DFT results

Within PBEsol+D3, CaHF (F-43m) is found to have a CaF2–CaH2 mixing energy (Fm-3m endmembers as reference) of 9.243 meV per atom.